Relaxed structures from a DFT study of an O vacancy near the interface of amorphous Al2O3 on monolayer MoS2

They can include metastable forms and reference structures, such as a clean host or a free molecule. Learned potentials proposed many of the starting structures, and made any amorphous part.

A reaction's end (Al60H9Mo16O93S32, charge +1), relaxed in HSE06+D3(BJ):
210
Lattice="12.6898 0 0 0 10.9897 0 0 0 19.6064" pbc="T T T"
S 0.457 1.746 1.633
S 3.655 1.733 1.577
S 6.823 1.731 1.579
S 9.993 1.729 1.584
S 2.057 4.472 1.599
S 5.234 4.471 1.581
S 8.407 4.474 1.578
S 11.587 4.476 1.575
S 0.48 7.22 1.561
S 3.659 7.21 1.571
S 6.821 7.219 1.584
S 9.986 7.23 1.576
S 2.077 9.963 1.587
S 5.245 9.968 1.574
S 8.407 9.969 1.58
S 11.549 9.968 1.592
Mo 2.07 0.819 3.113
Mo 5.236 0.812 3.113
Mo 8.404 0.81 3.117
Mo 11.571 0.805 3.129
Mo 0.473 3.578 3.146
Mo 3.65 3.558 3.123
Mo 6.822 3.559 3.121
Mo 9.998 3.569 3.116
Mo 2.067 6.311 3.111
Mo 5.235 6.298 3.12
Mo 8.41 6.303 3.115
Mo 11.583 6.313 3.101
Mo 0.462 9.047 3.102
Mo 3.666 9.038 3.108
Mo 6.827 9.056 3.119
Mo 9.986 9.056 3.128
S 3.653 1.721 4.647
S 9.989 1.736 4.647
S 11.573 4.509 4.646
S 0.476 7.224 4.644
S 10 7.22 4.648
S 2.058 9.95 4.603
S 0.476 1.727 4.663
S 6.819 1.727 4.657
S 2.07 4.492 4.666
S 5.235 4.469 4.661
S 8.411 4.473 4.659
S 3.651 7.217 4.655
S 6.823 7.221 4.654
S 5.237 9.969 4.652
S 8.404 9.973 4.666
S 11.581 9.961 4.659
H 1.973 10.639 6.594
H 8.31 7.012 6.762
H 8.976 1.928 7.034
H 3.182 2.301 7.333
O 11.377 3.482 7.323
O 2.219 2.606 7.379
O 2.237 10.885 7.489
O 11.639 6.544 7.694
O 8.498 6.884 7.699
O 10.537 9.113 7.673
O 12.313 0.625 7.837
O 9.399 1.619 7.836
O 4.696 2.027 7.788
O 0.726 8.867 7.874
O 6.609 4.55 7.982
Al 11.185 1.995 8.127
O 3.828 4.774 8.109
Al 11.994 4.855 8.122
O 1.056 5.316 8.068
Al 1.3 1.297 8.249
Al 10.221 7.515 8.18
Al 11.978 9.851 8.223
Al 0.742 7.113 8.299
O 2.702 7.555 8.317
Al 5.226 3.597 8.391
O 4.525 9.886 8.421
Al 2.181 4.035 8.478
Al 2.477 9.351 8.472
Al 7.095 6.064 8.568
O 5.587 7.123 8.572
Al 5.137 0.597 8.688
Al 3.931 6.401 8.759
O 6.805 1.075 9.131
O 0.491 2.753 9.235
Al 8.531 1.395 9.388
Al 5.49 8.716 9.351
O 2.321 1.078 9.688
O 10.828 1.911 9.888
O 11.558 4.787 9.854
O 10.092 7.167 9.884
O 0.21 7.28 10.006
O 12.011 9.896 10.012
O 9.341 0.023 10.144
O 5.254 3.401 10.191
O 2.628 3.745 10.161
O 6.849 9.35 10.217
O 2.145 9.618 10.247
O 7.58 6.168 10.27
O 4.842 0.531 10.5
O 3.686 6.16 10.523
O 8.013 2.566 10.624
Al 11.798 3.215 10.646
Al 1.618 2.381 10.661
Al 11.507 6.354 10.738
Al 11.188 0.284 10.787
Al 6.196 1.922 10.823
Al 3.115 0.114 10.943
O 4.63 8.566 10.88
Al 0.549 8.818 10.894
Al 8.204 10.083 11.044
Al 3.98 4.452 11.094
Al 8.913 7.104 11.274
O 0.083 0.968 11.389
Al 3.382 7.573 11.609
Al 6.81 5.59 11.723
Al 5.62 9.953 11.709
O 0.5 3.251 11.84
O 9.131 8.8 11.78
O 7.058 0.163 11.976
Al 8.847 3.097 12.043
O 10.564 3.48 12.011
O 10.194 6.18 12.102
O 1.721 7.914 12.132
O 2.599 1.662 12.151
O 5.308 4.959 12.279
O 12.53 5.684 12.25
O 12.016 8.401 12.306
O 3.902 10.336 12.419
O 10.612 10.819 12.475
O 5.882 2.267 12.59
O 7.698 4.306 12.646
O 2.857 4.394 12.639
O 7.7 6.771 12.69
Al 0.73 1.55 12.908
Al 10.497 9.1 12.933
Al 0.985 4.434 13.09
Al 10.941 4.886 13.067
Al 0.414 7.159 13.116
O 8.819 1.792 13.196
O 6.221 9.036 13.158
O 3.991 7.157 13.292
Al 7.086 1.23 13.566
Al 3.183 2.715 13.604
Al 6.07 3.796 13.619
Al 10.324 1.037 13.691
O 1.411 0.049 13.782
Al 3.148 10.853 13.858
Al 3.348 5.63 13.967
Al 8.131 5.662 13.986
O 11.995 1.551 14.091
O 1.469 2.865 14.138
O 1.523 5.897 14.124
Al 4.91 8.425 14.118
O 12.173 4.337 14.306
O 9.62 4.708 14.286
O 4.359 3.879 14.437
O 9.475 8.679 14.4
O 3.747 1.319 14.652
O 12.026 7.134 14.662
Al 7.494 9.156 14.694
O 6.868 2.626 14.775
O 6.57 5.22 14.812
O 6.94 10.916 14.782
O 3.696 9.534 14.92
O 11.738 9.759 14.955
Al 0.283 10.95 15.109
O 9.793 0.419 15.199
Al 12.602 2.829 15.38
O 6.044 8.216 15.445
O 8.544 6.583 15.577
Al 10.238 7.117 15.627
Al 0.042 5.625 15.656
O 3.646 5.874 15.759
Al 9.881 4.324 16.022
Al 12.548 8.395 15.997
Al 10.053 9.772 15.98
Al 4.491 4.378 16.146
O 1.188 9.622 16.174
O 0.515 1.301 16.262
O 10.778 2.816 16.252
Al 4.113 1.465 16.392
O 10.987 5.635 16.374
Al 7.243 5.693 16.427
O 8.254 9.605 16.374
Al 7.09 2.693 16.498
O 0.704 4.113 16.465
Al 2.908 9.557 16.489
O 0.955 6.997 16.577
Al 7.096 10.986 16.61
Al 9.902 1.35 16.673
O 10.887 8.315 16.734
O 3.461 3.075 16.809
O 8.219 4.171 16.76
O 5.783 1.372 16.872
H 5.843 3.989 16.98
O 8.202 1.427 17.098
Al 2.628 6.626 17.064
Al 5.535 8.043 17.115
O 3.042 0.234 17.18
O 3.646 8.137 17.269
O 6.214 6.523 17.529
O 10.584 10.941 17.473
Al 2.025 3.847 17.587
O 5.949 9.747 17.635
Al 1.39 0.81 17.683
H 11.351 10.8 18.053
O 2.646 5.323 18.171
H 5.553 10.118 18.429
O 1.609 2.387 18.54
O 0.377 10.817 18.648
H 0.68 10.214 19.323
H 1.12 2.403 19.379

A reaction's end (Al60H9Mo16O93S32, charge +1), relaxed in HSE06+D3(BJ):
210
Lattice="12.6898 0 0 0 10.9897 0 0 0 19.6064" pbc="T T T"
S 0.406 7.192 1.548
S 0.383 1.72 1.618
S 3.578 1.705 1.565
S 6.745 1.703 1.563
S 9.918 1.7 1.567
S 1.978 4.445 1.59
S 5.155 4.443 1.57
S 8.33 4.445 1.561
S 11.514 4.448 1.56
S 3.58 7.185 1.563
S 6.74 7.187 1.572
S 9.912 7.202 1.56
S 2.002 9.935 1.577
S 5.163 9.942 1.562
S 8.331 9.944 1.562
S 11.478 9.942 1.574
Mo 1.993 0.792 3.102
Mo 5.16 0.785 3.1
Mo 8.328 0.783 3.1
Mo 11.496 0.779 3.114
Mo 0.396 3.55 3.135
Mo 3.572 3.529 3.112
Mo 6.746 3.531 3.106
Mo 9.922 3.541 3.098
Mo 1.989 6.283 3.1
Mo 5.155 6.269 3.111
Mo 8.335 6.273 3.098
Mo 11.508 6.285 3.085
Mo 0.386 9.02 3.089
Mo 3.589 9.012 3.1
Mo 6.75 9.031 3.1
Mo 9.911 9.03 3.11
S 3.578 1.693 4.635
S 6.744 1.699 4.643
S 9.912 1.709 4.631
S 5.159 4.439 4.649
S 8.336 4.446 4.642
S 11.493 4.48 4.632
S 0.398 7.197 4.631
S 3.573 7.189 4.647
S 6.748 7.194 4.636
S 9.924 7.193 4.63
S 1.979 9.924 4.596
S 5.164 9.943 4.64
S 8.328 9.946 4.647
S 11.504 9.936 4.644
S 0.4 1.7 4.652
S 1.992 4.463 4.656
H 1.983 10.618 6.604
H 8.363 6.994 6.742
H 9.062 1.97 7.054
H 3.216 2.303 7.329
O 11.412 3.491 7.329
O 2.251 2.607 7.375
O 2.286 10.88 7.481
O 11.676 6.557 7.685
O 8.534 6.886 7.684
O 10.577 9.125 7.658
O 12.361 0.626 7.842
O 4.727 2.019 7.775
O 9.463 1.63 7.855
O 0.766 8.876 7.876
O 6.627 4.557 7.957
O 3.849 4.773 8.108
Al 12.026 4.87 8.119
O 1.089 5.323 8.07
Al 1.349 1.291 8.248
Al 11.255 2.01 8.162
Al 10.257 7.528 8.167
Al 12.016 9.855 8.229
Al 0.785 7.123 8.305
O 2.736 7.558 8.317
Al 5.249 3.597 8.376
Al 2.202 4.031 8.485
Al 2.524 9.355 8.485
O 4.553 9.874 8.451
Al 7.125 6.065 8.553
O 5.616 7.126 8.585
Al 5.159 0.594 8.692
Al 3.959 6.399 8.762
O 6.833 1.058 9.119
O 0.52 2.751 9.226
Al 8.553 1.38 9.378
Al 5.525 8.71 9.388
O 2.368 1.08 9.687
O 10.887 1.916 9.921
O 11.594 4.809 9.851
O 10.134 7.193 9.871
O 0.253 7.294 10.01
O 12.047 9.898 10.015
O 9.376 0.028 10.147
O 5.274 3.393 10.168
O 2.645 3.738 10.167
O 7.631 6.168 10.243
O 6.891 9.335 10.255
O 2.186 9.627 10.256
O 4.878 0.539 10.506
O 3.704 6.155 10.521
O 8.038 2.558 10.606
Al 1.636 2.366 10.666
Al 11.822 3.249 10.66
Al 11.546 6.379 10.735
Al 11.24 0.287 10.801
Al 6.216 1.933 10.811
O 4.674 8.547 10.925
Al 0.594 8.831 10.906
Al 3.156 0.122 10.956
Al 4.003 4.447 11.092
Al 8.252 10.089 11.067
Al 8.957 7.131 11.257
O 0.158 0.943 11.396
Al 3.424 7.54 11.639
Al 6.855 5.596 11.696
O 0.521 3.247 11.844
O 9.195 8.816 11.797
Al 5.666 9.934 11.754
O 7.096 0.14 12.011
Al 8.875 3.108 12.018
O 10.589 3.512 12.012
O 10.24 6.21 12.086
O 1.768 7.916 12.145
O 2.633 1.662 12.163
O 5.35 4.955 12.236
O 12.573 5.696 12.252
O 12.066 8.42 12.318
O 3.948 10.345 12.438
O 10.649 10.834 12.482
O 5.92 2.277 12.576
O 7.753 4.328 12.615
O 2.884 4.397 12.644
O 7.737 6.805 12.641
Al 0.769 1.551 12.918
Al 10.551 9.117 12.976
Al 1.018 4.438 13.093
Al 10.975 4.92 13.062
Al 0.457 7.167 13.125
O 8.849 1.812 13.181
O 6.238 9.015 13.222
O 4.017 7.122 13.328
Al 7.116 1.253 13.57
Al 3.213 2.73 13.617
Al 6.097 3.818 13.599
Al 10.343 1.054 13.69
O 1.437 0.05 13.804
Al 3.175 10.859 13.868
Al 3.388 5.59 14.035
Al 8.171 5.723 13.951
O 12.018 1.554 14.09
O 1.491 2.87 14.142
O 1.555 5.888 14.15
Al 4.913 8.394 14.156
O 12.192 4.349 14.305
O 9.659 4.794 14.285
O 4.379 3.906 14.446
O 9.469 8.679 14.425
O 3.763 1.326 14.661
O 6.598 5.288 14.681
O 12.057 7.15 14.658
Al 7.498 9.172 14.718
O 6.901 2.653 14.765
O 6.943 10.934 14.784
O 3.7 9.525 14.943
O 11.724 9.771 14.923
Al 0.272 10.969 15.102
O 9.782 0.439 15.191
Al 12.619 2.848 15.38
O 6.037 8.184 15.508
Al 0.063 5.646 15.649
O 8.487 6.593 15.618
Al 10.185 7.131 15.667
O 3.692 5.859 15.825
Al 9.908 4.354 16.01
Al 12.538 8.398 15.981
Al 10.045 9.801 15.988
O 10.792 2.837 16.227
Al 4.647 4.345 16.228
O 1.157 9.638 16.181
O 0.513 1.316 16.263
Al 4.1 1.488 16.401
Al 7.158 5.563 16.359
O 11 5.67 16.382
O 8.239 9.641 16.394
Al 7.018 2.786 16.515
O 0.716 4.135 16.467
Al 2.869 9.574 16.492
Al 7.109 0.075 16.596
O 0.972 7.022 16.578
Al 9.877 1.395 16.656
O 10.882 8.342 16.735
O 3.465 3.09 16.828
O 8.269 4.19 16.752
O 5.766 1.383 16.872
O 8.181 1.496 17.085
Al 2.634 6.619 17.073
Al 5.487 8.213 17.142
O 3.025 0.243 17.189
O 3.648 8.172 17.305
O 10.567 10.983 17.462
Al 2.045 3.878 17.587
Al 1.378 0.842 17.691
O 6.372 6.73 17.654
O 5.953 9.845 17.681
H 11.338 10.85 18.04
O 2.611 5.358 18.229
H 5.484 10.29 18.392
O 1.598 2.418 18.544
H 6.282 6.352 18.536
O 0.349 10.86 18.655
H 0.64 10.195 19.275
H 1.082 2.452 19.364
